First-principles data

We ran r²SCAN on Zn2GeS4 in I-4 and found that its formation energy from the elements is -0.7 eV per atom. We ran r²SCAN on RuNb2O6 in I4/mmm and found that its formation energy from the elements is -2.1 eV per atom. When SrTiO2 in P4/mmm is calculated with r2SCAN+U, the formation energy from the elements is -2.8 eV per atom. We ran r2SCAN+rVV10 on Mg3SiPN5 in P1 and found that its formation energy from the elements is -1.2 eV per atom. When Cr2SnSe5 in Cmc21 is calculated with r2SCAN+U+rVV10, the formation energy from the elements is -0.6 eV per atom. We ran r2SCAN+rVV10 on Ni2Sb2Se5 in C2/m and found that its formation energy from the elements is -0.3 eV per atom. When MnRh3Sb4 in P21 is calculated with r2SCAN+rVV10, the formation energy from the elements is -0.4 eV per atom. We ran r2SCAN+U on Mg5MnV2O8 in Pm and found that its formation energy from the elements is -2.7 eV per atom.